Simulation summary

Within DFT-PBEsol, zirconium niobium carbide (Zr<sub>4</sub>NbC<sub>5</sub>) (I4/mmm, #139) is found to have a DOS within ~0.4 eV of E<sub>F</sub> of 0.231 states/eV per atom, a shear modulus (VRH average) of 184.5 GPa, an isotropic Young's modulus in the Voigt–Reuss–Hill (VRH) scheme of 444.8 GPa, an elastic modulus C<sub>11</sub> of 485.8 GPa, an elastic modulus C<sub>12</sub> of 158.1 GPa and an elastic modulus C<sub>13</sub> of 107.8 GPa.